DFT results

* CdHg5Se6 [P31m]: r²SCAN θD from the mean sound velocity 145.7 K
* Pd6ZnIn5 [C2/m]: GGA-PBEsol (remark: doubtful: it relaxed to a cell whose proportions differ from the given one's by over 8%) θD from the mean sound velocity 237.1 K
* GaAl3P2Sb2 [Cm]: SevenNet-l3i5+D3(BJ) (machine-learned potential) θD from the mean sound velocity 315.1 K
* MgZrCo [Cmcm]: GGA-PBEsol θD from the mean sound velocity 328.8 K
* W5Mo7 [C2/m]: GGA-PBEsol θD from the mean sound velocity 418.6 K
* MgZnSiO4 [Imma]: SevenNet-0 (machine-learned potential) θD from the mean sound velocity 585.5 K
* ScTiGe4 [Amm2]: GGA-PBEsol θD from the mean sound velocity 441.7 K
* ScAl3Te6 [R3]: GGA-PBEsol θD from the mean sound velocity 217.2 K
* Pb2AuI7 [P-1]: GGA-PBEsol θD from the mean sound velocity 107.7 K
* Sc3As2Te [C2/m]: r²SCAN θD from the mean sound velocity 384.3 K
* YTaN2O [Pmc21]: MACE-MPA-0 (machine-learned potential) θD from the mean sound velocity 355.4 K
* BaCaCdPAs [Cmc21]: r²SCAN θD from the mean sound velocity 270.5 K
* La3Pt3Ni [Imm2]: GGA-PBEsol θD from the mean sound velocity 167.1 K
* Li5Sc3 [Cmmm]: GGA-PBEsol θD from the mean sound velocity 366.5 K
* BaPbTiSnO6 [Pmmm]: SevenNet-l3i5+D3(BJ) (machine-learned potential) θD from the mean sound velocity 474.7 K
* Zr5TiPd10 [I4mm]: PET-OMat-S (machine-learned potential) θD from the mean sound velocity 233.9 K
* Al3BAs4 [Cm]: GGA-PBEsol θD from the mean sound velocity 417.7 K
* SrCa5Ir2O12 [P1]: MACE-MPA-0 (machine-learned potential) θD from the mean sound velocity 366.7 K
* Y2IrGe [P21/m]: GGA-PBEsol θD from the mean sound velocity 228.7 K
* YHfNi2Al4 [Amm2]: GGA-PBEsol θD from the mean sound velocity 451.9 K
* RbAgCl3 [C2/c]: SevenNet-l3i5 (machine-learned potential) (remark: doubtful: it relaxed to a cell whose proportions differ from the given one's by over 8%) θD from the mean sound velocity 158.2 K
* YbPd4Pt [Cmmm]: SevenNet-0 (machine-learned potential) θD from the mean sound velocity 245.9 K
* Au8Zn2Sn [C2/m]: GGA-PBEsol θD from the mean sound velocity 163.7 K
* Rb3NbS2Te2 [Fmm2]: HISS θD from the mean sound velocity 124.7 K